First-principles data

According to MACE-MPA-0+D3(BJ) (machine-learned potential), LaYAl2O6 in P4/mmm, tetragonal has a bulk modulus of 200 GPa.
At the PET-OMAD-S (machine-learned potential) level, WReO6 in P4/mbm, tetragonal shows a bulk modulus of 168 GPa.
According to GGA-PBE, V6CuNi in Pm-3, cubic has a bulk modulus of 189 GPa.
According to GGA-PBEsol, BaPbSn2O6 in Pmm2 has a bulk modulus of 140 GPa.
According to GGA-PBE, TiN in Fm-3m, cubic (in the unit cell of TiC) has a bulk modulus of 214 GPa. Experimentally, unstrained TiN (Fm-3m) has a bulk modulus of 277 GPa.
According to GGA-PBE, cubic SrTiO3 in Pm-3m has a bulk modulus of 170 GPa. In the lab, it shows a bulk modulus of 178.7 GPa (perovskite, isothermal).
At the MACE-MPA-0 (machine-learned potential) level, Cd2Zn6S5Se3 in P3m1, trigonal shows a bulk modulus of 57 GPa.
At the PBEsol+D3 level, In3GaTe4 in P3m1, trigonal shows a bulk modulus of 23 GPa.
According to MACE-MPA-0 (machine-learned potential), GaNbCGe in P3m1, trigonal has a bulk modulus of 69 GPa.
At the MEAM (force field) level, CoFe3 in C2/m (remark: doubtful) shows a bulk modulus of 188 GPa.
According to GGA-PBE, MgInAlO4 in R3m, rhombohedral has a bulk modulus of 157 GPa.
According to PET-OMat-S (machine-learned potential), Hf3NbSi8 in C222, orthorhombic has a bulk modulus of 143 GPa.
At the GGA-PBEsol level, Ag in Fm-3m shows a bulk modulus of 120 GPa. As measured, Ag (Fm-3m) has a bulk modulus of 100.7 GPa (298 K, isothermal).
According to SevenNet-l3i5 (machine-learned potential), PbSi4C5 in R3m, rhombohedral has a bulk modulus of 198 GPa.
According to GGA-PBEsol, TiAlC2 in P4/mmm has a bulk modulus of 225 GPa.
According to SevenNet-l3i5 (machine-learned potential), CrFeSTe in P3m1 (remark: doubtful: it relaxed to a cell whose proportions differ from the given one's by over 8%) has a bulk modulus of 52 GPa.